rSCAN gives Ir2BiSbSe2 in P2_1 (remark: doubtful: it includes the strain energy of another functional's geometry) an energy of mixing from IrBiSe and IrSbSe in the P213 structure of 5.242 meV/atom.